First-principles data

| formula | case | theory | remark | nearest-neighbour Ta–O distance, charge state +3 [Å] | nearest-neighbour Ta–O distance, charge state +1 [Å] |
|---|---|---|---|---|---|
| α-NbO2 | Ta interstitial | DD-RSH-CAM | this charge state isn't settled | 2.10 | 2.10 |